DFT results

| crystal | method | remark | Δ_rE for separately adsorbed species [eV] |
|---|---|---|---|
| the reaction AlH2* + CuCl* → AlH2Cl* + Cu* on Al-terminated θ-CuAl2(001) | optB88-vdW//rev-vdW-DF2 | this method puts whole depositions too far uphill; the surface itself rearranges | -0.03 |